DFT results

HSE06+D3(BJ) run on Cu₂Sb₂Se₅ in No. 12, sheet, N = 2 layers finished: calculated E_gap = 0.00 eV
DFT-HSE06 run on K₃HfTa₂O₉ in No. 164, antimony dopant on a tantalum site, on 1 of 6 sublattice sites finished: substitutional energy = 5.78 eV
DFT-r2SCAN run on rock-salt thorium(IV) carbide finished: cell volume per atom = 19.3 Å³ per atom
LAK run on Hg₄SSe₃ in No. 38 (remark: doubtful: it includes the strain energy of another functional's geometry) finished: E_f = -0.05 eV/atom
DFT-PBEsol run on Ta₂GaC MAX phase, rhenium dopant on a tantalum site, on 1 of 16 sublattice sites finished: average DOS within approximately ±0.4 eV of the Fermi level = 0.371 states/eV per atom
DFT-PBEsol run on Ga₈P₇As in No. 156, neutral gallium-site vacancy (site 2 of 8), 48-atom simulation cell, with respect to the elemental phases (remark: doubtful) finished: formation energy E_f = 4.21 eV
DFT (LDA) run on NbPd in P4/mmm, (101) surface, 13.8 Å film finished: calculated E_gap = 0.00 eV
PET-MAD-S 1.6 (machine-learned potential) run on WPt₆Zn in No. 123, neutral zinc-site vacancy, 32-atom simulation cell, with respect to the elemental phases finished: formation energy E_f = 2.01 eV
DFT-r2SCAN run on Pt₃Pd₃Zn in No. 176, neutral platinum-site vacancy, 28-atom simulation cell finished: average outward breathing displacement of the defect's nearest neighbours = -0.051 Å, largest displacement of a host atom = 0.139 Å
OFR2 run on Ag₇HgAl₄ in No. 1, near configuration finished: average DOS within approximately ±0.4 eV of the Fermi level = 0.263 states/eV per atom
DFT-r2SCAN run on Hf3Ni2Ge4 in C2/m finished: mean Ge–neighbor distance (3 nearest neighbors) = 2.426 Å
TASK run on Ta₄Rh, (110) film, parent-cubic {310} orientation, with a thickness of about 10 Å finished: WF = 3.57 eV